First-principles data

1. originally adsorbate-free Si(100) with buckled dimer rows in p(2×2) order, with 1.7 S nm⁻² added by adsorption, reaction H2S(g) → S(surface) + H2(g), periodic surface cell, 1.18 nm² in area: r2SCAN+rVV10 (remark: this method missed its lab check on metals) average reaction energy from zero to this coverage -1.73 eV
2. Ti diffusion along the coincidence interface of Cu(111) with Ti-terminated TiN(111), lattices matched 4:3 by surface cells, in-plane rotation 30°, TiN lattice strained to fit by -2.4% and -2.4%: r2SCAN (remark: this method missed its lab check; an idealized interface) segregation energy, E$_{seg}$, with respect to the most stable bulk site in Cu (negative for attraction) -0.25 eV
3. aqueous Si-N bond scission in Si(NH$_{2}$)F$_{2}$-N(SiH$_{3}$)$_{2}$ (a cluster representing silicon nitride) by H$_{3}$PO$_{4}$ in the presence of H$_{3}$O⁺, associative reaction path, 1 M etchant as a preformed complex, 3 added explicit waters: r2SCAN-D4/SMD//B3LYP-D4 (remark: this method missed its lab check; the change with temperature is unreliable; probably overstates the barrier, as another protonated group would leave first; ωB97M-V's Si-N barriers are far below those from measured etch rates) log₁₀(k$_{TST}$/s⁻¹) per bond (80 °C, [preassociated etchant] = 1 M) 8.3, log₁₀(k$_{TST}$/s⁻¹) per bond (160 °C, [preassociated etchant] = 1 M) 8.3
4. reaction HF* → F* + H* on Si-terminated IrSi(011) (axes b < a < c) precovered with 10.2 F per nm², slab area 1.57 × 10⁻¹⁴ cm² per cell: harmonic transition-state theory on RPBE//rev-vdW-DF2 (remark: the layer has a lower arrangement that the search missed; the surface itself rearranges; counts from the reactant's rearranged layer; the search may have missed a lower arrangement of the layer; may include a further rebuilding of the surface) log10(reaction probability per collision from the gas) at 300 °C, site blocking by the layer ignored -11.2
5. SrTiO$_{3}$ (amorphous), reaction Sr-O + HF → Sr-F + H-O of one molecule with one Sr-O bond, at one 2.54 Å bond picked for a low product, with the attacked Sr bonded to 7 O, and the leaving O to 1 Ti and 3 Sr at angles of 100°, 104° and 146° to the bond, in the product: r2SCAN+rVV10 (remark: a learned potential made the glass; other bonds change too; the molecule falls apart with no barrier; the attacked bond doesn't fully break) net Bader charge of the strontium atom under attack 1.64 e, AIM charge on the departing oxygen atom -1.33 e, net atomic charge of the molecule's F from Bader analysis -0.84 e, QTAIM charge of the transferred H atom 0.63 e
6. niobium nitride (P$\bar{6}$m2), dissolved Re, rich limits from the elemental reference phases or the onset of spontaneous vacancy formation, neglecting secondary compound phases: PBEsol on r2SCAN geometries (remark: not checked against measurements) equilibrium activation energy for diffusion by the interstitial mechanism, relative to its most stable site (Nb-rich limit) 11.26 eV, equilibrium activation energy for diffusion by the interstitial mechanism, relative to its most stable site (N-rich limit) 13.92 eV
7. monoclinic (P21/c) Hf0.5Zr0.5O2 with Zn on 3.12% of the cation sites and compensating vacancies on 1.56% of the O sites, clamped to the polar phase's (111) plane at +2% biaxial strain, in its own lowest orientation, one quasi-random Zr16Hf15ZnO63 cell: LDA (remark: not checked against measurements) total energy relative to the ferroelectric orthorhombic (Pca2_1) film -14.3 meV per formula unit
8. bare AlN(10$\bar{1}$0) surface, band of the symmetric Si-C stretch of CH3 bonded to Si (mixed with the Al-N stretch of N bonded to three Al and Si; skeletal bend at Al bonded to four N; the higher in wavenumber of 2 such; one mode per cell) at the reacting site after the step SiMe3(NMe2) → SiMe3* + NMe2*, computational cell 0.9 nm² in area: r2SCAN+rVV10 (remark: the product may have lower forms) bond length averaged over the stretching bonds 1.867 Å, Cartesian interatomic force constant along the bond 14.5 eV/Å²
9. gaseous Cr(CO)4(NMe3), name: tetracarbonyl(trimethylamine)chromium: ωB97M-V//ωB97X-D3(BJ) (remark: not checked against measurements; the double hybrid and the other functionals disagree) vertical ionization potential 6.99 eV
10. β-Si3N4(0001) with 6.0 NH2 and 6.0 NH per nm², band of the skeletal bend at C bonded to Mo and O (mixed with the skeletal bend at Mo bonded to five C and N; one mode per cell) at the reacting site after the step Mo(CO)6 → Mo(CO)5* + CO, 1.5 nm² cell: PBEsol (remark: not checked against measurements; the product may have lower forms) surface-normal component of the infrared intensity per cell 0.1 km/mol
11. zinc oxide, Os$_{Zn}$, spin-polarized, total moment 2 μB at charge state +2 and 3 μB at charge state +1, not the lowest-energy structure but a metastable one at charge state +2: HSE06 (remark: the spin is unsure) ε(+2/+1) − E$_{v}$ 2.10 eV, E$_{c}$ − ε(+2/+1) 0.45 eV
12. c-boron nitride, C$_{B}$–V$_{B}$ complex, charge +1, spin 3/2, about Cs symmetry, nucleus: N with 3 B at 1.52 to 1.53 Å, 2.81 Å from the atom with the most spin, mean of 2 alike: HSE06 net p-electron spin within the atom's projector augmented-wave sphere 0.469 electrons
13. amorphous multicomponent oxide with In, Ga and Zn cations in a mole ratio of 5:1:6, Zn atom (bonded to 4 O at 1.90 to 2.06 Å), quenched, defect-free, sample ID 5: r2SCAN (remark: such values missed their lab check; a learned potential made the glass) C_Q (e²qQ/h) of ⁶⁷Zn 19.3 MHz, quadrupolar asymmetry parameter η$_{Q}$ 0.62
14. AlGaSb$_{2}$ (P$\bar{4}$m2), Pb$_{Al}$, ordered alloy: HSE06 (remark: spin-orbit coupling matters here, and is left out; this method missed its lab check) ε(+1/0) − E$_{v}$ 0.98 eV, E$_{c}$ − ε(+1/0) 0.11 eV
15. hydrogen–oxygen-vacancy complex in the vicinity of the Si(001)–HfO$_{2}$ interface, d = 2.7 Å from interface 1 (upper Si(001)/a-HfO$_{2}$ interface) into amorphous HfO$_{2}$: HSE06 (remark: one site in one model; a nearby site is lower; a lower state of another sort isn't counted; a lower structure may be missing; the passivant doesn't stay bonded at the defect; includes a wider rearrangement of the stack; its depth differs with its charge; not checked against measurements) E$_{B}$ for H relative to H_i 6.9 Å into a-HfO$_{2}$ (E$_{F}$ at Si VBM, E$_{B}$ > 0 bound) -0.13 eV
16. HfSiO4 (I41/amd), N on O's site next to a vacancy of O, charge +2, Cs symmetry: RPBE at r2SCAN's lattice bond length r(N–Si) in the defect centre 1.757 Å